First-principles data

DFT (PBEsol) gives Ni2CuAl in No. 47 a wavenumber of the lowest-lying optical phonon at the Brillouin zone centre (negative if imaginary) of 177.7 1/cm, a λep of 0.130 and an electronic MFP λe (T = 300 K) of 22.06 nm. r2SCAN meta-GGA gives Cu4SnGeS6 in Cm (+1% biaxial strain in the (100) plane) a wavenumber of the lowest-lying optical phonon at the Brillouin zone centre (negative if imaginary) of 61.04 1/cm. r2SCAN meta-GGA gives Ga2Se2Te in I41md (-1% uniaxial strain along [001]) a wavenumber of the lowest-lying optical phonon at the Brillouin zone centre (negative if imaginary) of 45.38 1/cm, a lattice thermal conductivity (κxx + κyy + κzz)/3 at 300 K of 3.149 W/(m K), a lattice thermal conductivity perpendicular to the c axis at 300 K of 3.240 W/(m K), a κL along the c axis at 300 K of 2.969 W/(m K) and an average lattice thermal conductivity of the isotopically pure crystal at 300 K of 3.197 W/(m K). r2SCAN meta-GGA predicts that Nb4AsP3 in C2 (-0.75% biaxial strain in the (001) plane) has a wavenumber of the lowest-lying optical phonon at the Brillouin zone centre (negative if imaginary) of 150.3 1/cm. PET-OMat-S (machine-learned potential) predicts that Ca5NbO6 in C2/m (+2.4% uniaxial strain along [100]) has a wavenumber of the lowest-lying optical phonon at the Brillouin zone centre (negative if imaginary) of 141.2 1/cm. r2SCAN meta-GGA predicts that Sr2Zn2In2Cd3Ga in No. 5 has a wavenumber of the lowest-lying optical phonon at the Brillouin zone centre (negative if imaginary) of 42.12 1/cm. HSE06 hybrid DFT gives HfRuTiSi2 in No. 119 a wavenumber of the lowest-lying optical phonon at the Brillouin zone centre (negative if imaginary) of 111.4 1/cm. optPBE-vdW predicts that Zn2SiGeSe6 in No. 146 has a wavenumber of the lowest-lying optical phonon at the Brillouin zone centre (negative if imaginary) of 59.00 1/cm. PBEsol+D3(BJ) gives InSnBi in No. 216 a wavenumber of the lowest-lying optical phonon at the Brillouin zone centre (negative if imaginary) of 73.55 1/cm. MACE-MPA-0 (machine-learned potential) gives MgZnPb2As4 in No. 82 a wavenumber of the lowest-lying optical phonon at the Brillouin zone centre (negative if imaginary) of 47.04 1/cm. r2SCAN meta-GGA predicts that Cd5S4Te in I-4m2 has a wavenumber of the lowest-lying optical phonon at the Brillouin zone centre (negative if imaginary) of 30.65 1/cm. DFT (PBEsol) gives V3Mo3Pd2 in R32 a wavenumber of the lowest-lying optical phonon at the Brillouin zone centre (negative if imaginary) of 103.6 1/cm.